DFT results

With r²SCAN, we obtain for monoclinic N3 Nb1 Sr2 [C2/c] a harmonic average of the effective mass of holes over crystal directions of 1.967 m₀.
Calculations on triclinic C30H36Br2N2O4 [P-1] (at p = 1.5 GPa) with rVV10 (remark: doubtful: the cell isn't fully relaxed) yield a harmonic average of the effective mass of holes over crystal directions of 2.032 m₀.
With r²SCAN, we obtain for tetragonal Br1 F1 Na1 [I4/mmm] (keeping the NaClF lattice) a harmonic average of the effective mass of holes over crystal directions of 0.947 m₀.
With PBEsol, we obtain for rhombohedral As1 B2 P1 [R3m] (+2.4% (10-10) biaxial strain) a harmonic average of the effective mass of holes over crystal directions of 0.254 m₀, a strain energy per atom of 16.73 meV atom⁻¹ and a half-trace of the in-plane stress tensor (compression negative) of 8.602 GPa.
In experiments on unstrained As2Te3 (C2/m), the hole mass is 0.5 m_e. With r2SCAN+D3(BJ), we obtain for monoclinic diarsenic tritelluride (+3% uniaxial strain parallel to [001]) (remark: doubtful) a harmonic average of the effective mass of holes over crystal directions of 0.450 m₀.
With r²SCAN, we obtain for orthorhombic silicon(IV) oxide (SiO2) [P2_12_12_1] (+1% (001) biaxial strain) a harmonic average of the effective mass of holes over crystal directions of 1.758 m₀.
Calculations on orthorhombic Bi2 O5 Pb1 [Cmc2_1] with PBEsol yield a harmonic average of the effective mass of holes over crystal directions of 1.636 m₀ and a median ħω of optical transitions of 5.349 eV.
With r2SCAN+D3(BJ), we obtain for monoclinic C3H9ClSi [P2_1/m] (at p = 0.5 GPa) (remark: doubtful) a harmonic average of the effective mass of holes over crystal directions of 1.840 m₀.
With PBEsol, we obtain for trigonal Cu3 Lu3 S5 Se1 [P31m] (under +4.5% shear between [1-100] and [11-20]) a harmonic average of the effective mass of holes over crystal directions of 0.381 m₀, a strain energy per atom of 5.576 meV atom⁻¹ and a stress in shear of 2.062 GPa.
With rev-vdW-DF2, we obtain for monoclinic C6H18BGaO [P2_1/c] (remark: doubtful) a harmonic average of the effective mass of holes over crystal directions of 4.229 m₀.
Calculations on monoclinic C8H18N2Te4 [C2/m] with optB88-vdW yield a harmonic average of the effective mass of holes over crystal directions of 1.217 m₀.
Calculations on BaSrRhH5 [Imm2] (-2.4% uniaxial strain along [100]) with vdW-DF-cx yield a harmonic average of the effective mass of holes over crystal directions of 1.458 m₀, a strain energy per atom of 1.372 meV atom⁻¹ and a σ (uniaxial, tension positive) of -1.287 GPa.
Calculations on monoclinic C2H4N2Te2 [P2_1/c] with r²SCAN (remark: doubtful) yield a harmonic average of the effective mass of holes over crystal directions of 1.047 m₀.
With HSE06, we obtain for tetragonal Br1 Cl5 Cs2 Ni1 [I4mm] (remark: doubtful: the cell may not be fully relaxed) a harmonic average of the effective mass of holes over crystal directions of 1.839 m₀.
In the lab, unstrained ZnTe (zincblende, F-43m) shows a hole mass of 0.68 m_e (300 K). With TASK, we obtain for wurtzite zinc telluride (-1.5% (11-20) biaxial strain) a harmonic average of the effective mass of holes over crystal directions of 0.365 m₀.
With PBEsol, we obtain for trigonal Mg4 O9 Ta2 [P3c1] a harmonic average of the effective mass of holes over crystal directions of 1.523 m₀ and an energy difference ΔE with respect to the P-3c1 arrangement having 50% dissimilar-atom pairs of 22.03 meV atom⁻¹.